Computed values

formula; case; theory; remark; result
reaction N2H4* → 2 NH2* on Ru(10-15) precovered with 1.2 dmbd per nm²; 1.69 nm² cell, dmbd: 2,3-dimethylbutadiene; harmonic transition-state theory on optB88-vdW//rev-vdW-DF2; the same calculation in rev-vdW-DF2 missed its lab check on clean surfaces' barriers; "log10 of the rate constant of the forward reaction in s⁻¹ at 200 °C 10.3; log10 of the rate constant of the forward reaction in s⁻¹ at 300 °C 10.9; log10 of the rate constant of the forward reaction in s⁻¹ at 400 °C 11.3; log10 k_b (s⁻¹ per site, unit coverages) at 300 °C -13.0"
the reaction CH3CHCH* → CH3CCH* + H* on Rh(100); -; harmonic transition-state theory on optB88-vdW//rev-vdW-DF2; the same calculation in rev-vdW-DF2 missed its lab check on barriers; "log10 of the rate constant of the forward reaction in s⁻¹ at 200 °C 12.6; log10 of the rate constant of the forward reaction in s⁻¹ at 300 °C 12.7; log10 of the rate constant of the forward reaction in s⁻¹ at 400 °C 12.8; log10 k_b (s⁻¹ per site, unit coverages) at 300 °C 5.4"
bond-breaking step H2O* → OH* + hydrogen adatom on molybdenum (110) with a preadsorbed (CH3)3CN density of 2.9 nm⁻²; A = 1.75 nm²; harmonic transition-state theory on optB88-vdW//rev-vdW-DF2; the same calculation in rev-vdW-DF2 missed its lab check on clean surfaces' barriers; "log10 of the rate constant of the forward reaction in s⁻¹ at 200 °C 10.5; log10 of the rate constant of the forward reaction in s⁻¹ at 300 °C 10.8; log10 of the rate constant of the forward reaction in s⁻¹ at 400 °C 11.0; log10 k_b (s⁻¹ per site, unit coverages) at 300 °C -3.1"
reaction IrCp(CO)2* → Ir(cyclo[CCHCHCHCH])(CO)2* + H* on Ir(211) precovered with 7.7 O per nm²; A = 1.82 nm²; harmonic transition-state theory on RPBE//rev-vdW-DF2; "an adsorbed state may be short-lived; may be too fast, as any rise to the separated fragments isn't counted; further bonds break past the saddle; the reactant is unbound in this method, so this means little"; "log10 of the rate constant of the forward reaction in s⁻¹ at 200 °C 6.7; log10 of the rate constant of the forward reaction in s⁻¹ at 300 °C 7.8; log10 of the rate constant of the forward reaction in s⁻¹ at 400 °C 8.6"